Simulation summary

PBEsol on HSE06 geometries run on theta-Al2O3, hydrogen at an interstitial site (H_i), charge 0, spin 1/2, about Cs symmetry, nucleus: O with 3 Al at 1.77 to 1.87 Å, 2.21 Å from the atom with the most spin, mean of 2 alike (remark: this charge is never the stable one) finished: ¹⁷O isotropic hyperfine coupling constant = -37.6 MHz, electron–nuclear dipolar coupling constant T for ¹⁷O (A∥ = A_iso + 2T) = -7.58 MHz, ¹⁷O quadrupolar coupling constant CQ = 2.69 MHz, local spin population from Voronoi analysis = 0.046 electrons